DFT results

With spin-polarised G₀W₀@r2SCAN (with PBE+U's spin-orbit coupling added), we obtain for γ-FeO(OH) (Cmc2_1, orthorhombic) an exchange splitting of the conduction band edge from G0W0 on top of r2SCAN including spin-orbit coupling of 0.00 eV, a QP gap Eg (G0W0/r2SCAN, with spin-orbit interaction) of 2.77 eV and an energy of the lowest unoccupied d level above the conduction band minimum (G0W0 on r2SCAN, with SOC) of 0.00 eV.

With spin-polarised G₀W₀@r2SCAN (with PBE+U's spin-orbit coupling added), we obtain for FeF3 (Pm-3m) an exchange splitting of the conduction band edge from G0W0 on top of r2SCAN including spin-orbit coupling of 0.00 eV, a QP gap Eg (G0W0/r2SCAN, with spin-orbit interaction) of 5.88 eV and an energy of the lowest unoccupied d level above the conduction band minimum (G0W0 on r2SCAN, with SOC) of 0.00 eV.